Task: estimate the PET-OMat-S (machine-learned potential) result for orthorhombic Cu<sub>4</sub>CdHgCl<sub>8</sub> (Amm2, orthorhombic).
Answer: volume 24.8 Å³/atom

Q: What does rev-vdW-DF2 give for CoPS3 (C2/m)?
A: The volume is 17.3 Å³/atom.